DFT results

1. Hf$_2$ZrCN$_2$ (I4mm): DFT-PBEsol density of states within about 0.2 eV of the Fermi level 0.249 states/eV per atom, shear modulus (Hill average) 188.8 GPa, Young's modulus (Hill average) 459.8 GPa, elastic constant C11 515.8 GPa, elastic constant C12 195.7 GPa, elastic constant C13 112.4 GPa